First-principles data

compound & space group & functional & formation energy per atom [eV per atom] \\
\hline
Cu$_4$SnO$_4$ & P1 & r2SCAN+rVV10 & -0.9 \\